Computed values

MnPt₃Sb₈ (0001) [R3̄], 7.4 Å thick
functional: DFT-r2SCAN
remark: not the ground state
density of states within about 0.2 eV of the Fermi level: 0.526 states/eV per atom
spin polarisation near the Fermi level: -14.38 %
largest spin moment on one atom: 3.013 μB

Ag2SiTe3 [Cc], (010) surface, 13.3 Å film
functional: DFT-r2SCAN
ionization energy: 5.45 eV

hexagonal tantalum diboride (101̄1), 4.1 Å thick
functional: v2-sregTM
work function: 4.72 eV
experimental value: TaB2 (P6/mmm): work function = 4.06 eV (extrapolated to 0 K from linear high-temperature dependence)

Mg₅Pd [P31m], V_Mg⁰ center (next to 10 Mg and 2 Pd), 72-atom supercell
functional: DFT-r2SCAN
density of states within about 0.4 eV of the Fermi level: 0.378 states/eV per atom

Sc₃Zn₄Al₂ (110) [C2/m], 7.7 Å thick
functional: DFT-r2SCAN
surface energy: 1.62 J/m2

LaCu6In6 [C2/m], Au substituting for Cu (site 1 of 2), 1 in 12
functional: DFT-r2SCAN
substitution energy: -0.57 eV

FeRh₄Si₂ (0001) [R3̄m], 13.3 Å thick
functional: DFT-PBEsol
density of states within about 0.2 eV of the Fermi level: 0.669 states/eV per atom
spin polarisation near the Fermi level: -31.76 %
largest spin moment on one atom: 3.080 μB

MnFe₂F₈ (101) [I4̄2m], 13.0 Å thick
functional: LDA+U
remark: not the ground state
net magnetic moment: 1.36 μB/atom

LaBiO2IBr [Imm2]
functional: rev-vdW-DF2
onset of strong absorption (10 per μm): 3.097 eV
reflectance at 589 nm: 23.18 %
refractive index at 589 nm: 2.857
extinction coefficient at 589 nm: 0.009
refractive index at 193 nm: 1.680
extinction coefficient at 193 nm: 1.421

MgSc₂MoO₆ [R3], Sb_Mg center, substituted fraction x = 1/4
functional: DFT-PBEsol
net spin moment of the cell: 9 μB
largest spin moment on one atom: 1.418 μB

PtPd₄Au₄ [I4/mmm]
functional: DFT-r2SCAN
volume: 16.1 Å³/atom

Hf4NiAl [P4/mcc]
functional: mBEEF
density of states within about 0.4 eV of the Fermi level: 1.191 states/eV per atom